HfZrO4 in Pc, No. 7, nearest-neighbor C_O–Sc_Hf pair, polar orthorhombic phase, Hf and Zr in alternate (001) planes, charge 0, spin 1/2, on the O site with 2 Hf and 1 Zr at a mean 2.11 Å, about C1 symmetry, nucleus: Sc with 6 O at 2.03 to 2.28 Å and 1 C at 2.26 Å, part of the defect, 2.26 Å from the atom with the most spin; DD-PBE0 on HSE06 geometries (remark: not checked against measurements; this charge is never the stable one); nuclear quadrupole coupling constant of ⁴⁵Sc: 23.9 MHz
gaseous TeH(NHtBu), name: (tert-butylamido)hydridotellurium; binary-encounter-Bethe (BEB) theory on G0W0 levels//ωB97X-D3(BJ) (remark: not checked against measurements); energy of the electron-impact ionisation cross-section maximum: 66 eV
Ir-on-Ir(100) thermal ALD (CpIr(cod) → O3 → H2), doses: 10 Pa for 2 s then 100 Pa for 10 s then 100 Pa for 10 s, with 5 s purges, cod: 1,5-cyclooctadiene; a mean-field microkinetic model on r²SCAN+rVV10//rev-vdW-DF2 (worse than guessing on published processes) (remark: this model missed its lab check; the model has no sink for the precursor's carbon, so any that stays limits growth; no growth of Ir, with solid C favoured; that may be false, as this functional puts deposition too far uphill); net areal density of Ir atoms added per cycle at 100 °C: 0.00 atoms/nm²
hydroxylated m-ZrO2(001) slab with 7.5 bridge-bonded OH per nm² of surface, surface Zr atom (bonded to 6 O, and to O of the adsorbate; 1.1 Å below the adsorbate-free surface's top heavy atom) beside the adsorbed product of the step O-Hf(C5H5)(NMe2)2* + H2O → O-Hf(C5H5)(NMe2)(OH)* + HNMe2 (earlier: HfCp(NMe2)3 binds at O-H and loses NMe2 as HNMe2), coverage 0.93 per nm²; PBEsol ΔSCF on r²SCAN+rVV10 geometries (remark: its lab check passed, but had no case like this; its calibration, in a metal, may not carry over; the product may have lower forms; less sure, as electrons probably drifted into a level that the hole pulls down; less sure for a transition metal in a compound); Zr 3d5/2 BE (vs. E_vac of the adsorbate-free surface, one-point calibration to experiment): 186.05 eV